ZrGeSi₂O₈ (C2/m), +2.4% isotropic strain within the (001) plane
functional: LDA
calculated minimum direct band gap: 2.749 eV

ordered Ga₀.₅Al₀.₅Sb (Pmc2₁)
functional: PBE+D3(BJ)
calculated minimum direct band gap: 0.347 eV